Simulation summary

PBE predicts that spinel cadmium chromium selenide has a net magnetic moment of 0.86 μB per atom. Measurements on it find a saturation moment per atom of 0.771 μB (spinel, 4 K).